DFT results

rhombohedral Ag6MoF12 (space group R-3); r²SCAN; mean Bader charge (Ag) 0.88 e; mean Bader charge (Mo) 2.88 e; mean Bader charge (F) -0.68 e
tetragonal NbNi9Sn2 (space group P4/mmm); r²SCAN; mean Bader charge (Nb) 1.29 e; mean Bader charge (Ni) -0.26 e; mean Bader charge (Sn) 0.54 e
tetragonal KNaLaBiO5 (space group P4/nmm); r²SCAN; mean Bader charge (K) 0.86 e; mean Bader charge (Na) 0.88 e; mean Bader charge (La) 2.19 e; mean Bader charge (Bi) 2.42 e; mean Bader charge (O) -1.27 e
orthorhombic Ca2NbWN5 (space group Cmc21); r²SCAN; mean Bader charge (Ca) 1.53 e; mean Bader charge (Nb) 2.30 e; mean Bader charge (W) 2.43 e; mean Bader charge (N) -1.56 e
triclinic BiScS2 (space group P1); r2SCAN+rVV10; mean Bader charge (Bi) 0.53 e; mean Bader charge (Sc) 1.88 e; mean Bader charge (S) -1.20 e
FeB-type ThSi; r²SCAN; mean Bader charge (Th) 1.33 e; mean Bader charge (Si) -1.33 e
tetragonal AgMn2InSe4 (space group I-42m); r2SCAN+rVV10; mean Bader charge (Ag) 0.32 e; mean Bader charge (Mn) 1.12 e; mean Bader charge (In) 1.15 e; mean Bader charge (Se) -0.93 e
monoclinic Ta8NbMo2 (space group C2/m); r²SCAN; mean Bader charge (Ta) 0.15 e; mean Bader charge (Nb) 0.14 e; mean Bader charge (Mo) -0.66 e
monoclinic Pb2CrF7 (space group P21/c); r2SCAN+U; mean Bader charge (Pb) 1.65 e; mean Bader charge (Cr) 2.05 e; mean Bader charge (F) -0.76 e
V2Mo2Al (space group C2/m); r²SCAN; mean Bader charge (V) 0.44 e; mean Bader charge (Mo) -0.51 e; mean Bader charge (Al) 0.14 e
rhombohedral Sr2Au15Sn2 (space group R-3m); r²SCAN; mean Bader charge (Sr) 1.51 e; mean Bader charge (Au) -0.26 e; mean Bader charge (Sn) 0.44 e
tetragonal BaPd4Bi2 (space group I4/mcm); r²SCAN; mean Bader charge (Ba) 1.28 e; mean Bader charge (Pd) -0.42 e; mean Bader charge (Bi) 0.19 e